Calculated properties

zirconium titanate (Pc), (010) facet, 5.0 Å thick film / DFT (PBE) / E_surf 0.7 J/m^2
Au2Ag (Immm), (010) surface, 4.1 Å film / DFT-LDA (remark: doubtful: it includes the strain energy of another functional's geometry) / E_surf 1.4 J/m^2